- Hf2PdSi2 (Immm), (100) facet, 3.8 Å thick: r2SCAN+SOC density of states within about 0.2 eV of the Fermi level 0.909 states/eV per atom
- Fe4GaZn (C2/m): GGA-PBEsol density of states within about 0.2 eV of the Fermi level 0.449 states/eV per atom, spin polarisation near the Fermi level 11.44 %, shear modulus (Hill average) 65.62 GPa, Young's modulus (Hill average) 175.7 GPa, largest spin moment on one atom 2.262 μB, Poisson's ratio (Hill average) 0.339
- Ag5Au6Ge (C2/m), (010) facet, 8.6 Å thick: HSE12s density of states within about 0.2 eV of the Fermi level 0.293 states/eV per atom
- MoCr (Cmmm), (010) surface, 12.8 Å film: r²SCAN density of states within about 0.2 eV of the Fermi level 0.742 states/eV per atom
- Ir4Ti4Zr5 (I4/m), (110) facet, 14.9 Å thick: r2SCAN+SOC density of states within about 0.2 eV of the Fermi level 0.927 states/eV per atom
- BaSrGe2 (Pmc21), (010) surface, 12.5 Å film: v2-sregTM density of states within about 0.2 eV of the Fermi level 0.712 states/eV per atom
- Nb5IrRh4 (P4/mmm): GGA-PBEsol density of states within about 0.2 eV of the Fermi level 0.814 states/eV per atom
- Al2NiRu2 (I4mm), (110) facet, 4.2 Å thick: HSE12 density of states within about 0.2 eV of the Fermi level 0.154 states/eV per atom
- InLa4Zn2 (R-3m): WC density of states within about 0.2 eV of the Fermi level 1.079 states/eV per atom
- CoPt8 (I4/mmm), (100) facet, 16.5 Å thick: GGA-PBEsol density of states within about 0.2 eV of the Fermi level 1.458 states/eV per atom, spin polarisation near the Fermi level -26.00 %, largest spin moment on one atom 2.139 μB
- CaCu2Si (R-3m), (11-20) facet, 6.1 Å thick: GGA-PBEsol density of states within about 0.2 eV of the Fermi level 0.456 states/eV per atom
- AsSn2Te (R3m), (11-20) facet, 6.1 Å thick: HSE06 density of states within about 0.2 eV of the Fermi level 0.295 states/eV per atom
- Mg3Pd4Al2 (P-3m1), (10-11) surface, 10.3 Å film: r2SCAN+rVV10 density of states within about 0.2 eV of the Fermi level 0.376 states/eV per atom
- Al2Co3Mo (P4/mmm), (101) facet, 7.9 Å thick: r²SCAN density of states within about 0.2 eV of the Fermi level 0.661 states/eV per atom
- C2HfIn2V3 (P3m1): HSE06 density of states within about 0.2 eV of the Fermi level 0.428 states/eV per atom
- Sc4SrZn5, (110)-oriented slab, roughly 7 angstroms thick, using the ordered phase's crystallographic axes: vdW-DF3-opt1 density of states within about 0.2 eV of the Fermi level 0.940 states/eV per atom
- Pd3Se2 (Cmcm): r2SCAN+SOC density of states within about 0.2 eV of the Fermi level 0.591 states/eV per atom
- Ta4CoSi (I422), (100) surface, 12.2 Å film: HSE06 density of states within about 0.2 eV of the Fermi level 0.504 states/eV per atom
- Ge2Hf (P6222), (0001) facet, 7.0 Å thick: HSE06 (remark: doubtful) density of states within about 0.2 eV of the Fermi level 0.506 states/eV per atom
- AgAu6Sn8 (R-3), (11-20) facet, 8.1 Å thick: rev-vdW-DF2 (remark: doubtful) density of states within about 0.2 eV of the Fermi level 0.395 states/eV per atom
- PtSe3TaTe (Cm), freestanding sheet, thickness of 2 layers: MS0 density of states within about 0.2 eV of the Fermi level 0.533 states/eV per atom
- Zr4ZnInC2 (P-6m2), (11-20) surface, 6.6 Å film: GGA-PBEsol density of states within about 0.2 eV of the Fermi level 0.693 states/eV per atom
- AgCu4Zn5 (P4/mmm): r²SCAN density of states within about 0.2 eV of the Fermi level 0.246 states/eV per atom
- Au4Rh (I4/m), (110) facet, 13.5 Å thick: GGA-PBEsol density of states within about 0.2 eV of the Fermi level 0.902 states/eV per atom